First-principles data

CO2 adsorbed on Ir(111) precovered with 7.8 CO per nm², 1.03 nm² cell by rev-vdW-DF2 → O–C bond length in the adsorbate 1.17 Å